DFT results

compound & case & theory & remark & ΔE_ads before reaction (negative if bound) [eV] & reaction energy after desorption of the gaseous product, relative to the separated reactants [eV] & energy of reaction from isolated reactants to isolated products, at the best site identified [eV] & reaction energy excluding product desorption (separated reactants to adsorbed products) [eV] & energy required to desorb the gaseous product [eV] \\
\hline
α-cristobalite SiO₂(101) with single silanols (one OH per surface Si) at 4.9 per nm² & reaction O-Fe(C5H5)* + H2O → O-Fe(OH)* + CpH (co-reactant's ligand exchange; following O-H* + FeCp2 → O-Fe(C5H5)* + CpH; the grafted Fe is bonded to one O and one OH of the surface), 1.63 nm² surface cell & rev-vdW-DF2//r2SCAN+rVV10 & not checked against measurements & -0.76 & 0.49 & 0.26 & -0.50 & 0.98 \\